First-principles data

[r2SCAN+rVV10] otherwise clean GaAs(110), strained by +3.0% in its plane, reaction CH3* + H* → CH4(g) (recombinative desorption) at two bonded surface atoms (Ga-CH3 and As-H), 1.44 nm² cell: d(C–H) at the TS (bond formed) = 1.57 angstrom, R(Ga-C) in the transition-state geometry, bond broken = 2.13 angstrom, R(As-H) in the transition-state geometry, bond broken = 1.84 angstrom, lower limit of the transition-state imaginary frequency = 1161 cm^-1